iridium vacancy diffusion along the Σ3(111)[1-10] STGB in CsCl-structured IrAl was studied in r²SCAN (remark: not checked against measurements), where its segregation energy relative to the same defect in bulk IrAl (negative = favourable) equals 1.36 eV.